DFT results

r2SCAN+U run on Rb₃Li₂Mn₃O₈ (space group C2/m, monoclinic) finished: mean atomic volume = 16.9 Å3/atom
r2SCAN+rVV10 run on SrCrO₂ (space group P4/mmm, tetragonal) finished: net spin moment = 0.00 μB/atom
r2SCAN+U run on Ag3Ni2F7 (space group Cm) finished: highest magnetic moment on any atom = 1.73 μB, μ_0M = 0.00 T, magnetic energy difference ΔE = E_other − E_FM (lowest-energy other order) = -6.5 meV per magnetic atom
r²SCAN run on YbScAs (space group I4/mmm, tetragonal) finished: ΔE_f = -1.14 eV/atom